DFT results

| formula | symmetry | expt. | functional | formation energy [eV/atom] |
|---|---|---|---|---|
| α-quartz SiO2 | P3_221, trigonal | formation enthalpy -911 kJ/mol (α-quartz, 298 K) | r²SCAN | -3.0 |
| CuZrTe2 | Pm, monoclinic | - | r²SCAN+rVV10 | -0.6 |
| KNaRu3As3 | P4mm, tetragonal | - | r²SCAN+rVV10 | -0.4 |
| PaNiGa5 | P4/mmm, tetragonal | - | r²SCAN | -0.4 |
| Tl3SbS3 | R3m, rhombohedral | - | r²SCAN+rVV10 | -0.4 |
| ZnInGaO4 | R3m, rhombohedral | - | r²SCAN | -1.9 |
| Ca3Y2O6 | C2/m | - | r²SCAN | -3.4 |
| BaPtSbH | P3m1, trigonal | - | r²SCAN+rVV10 | -0.8 |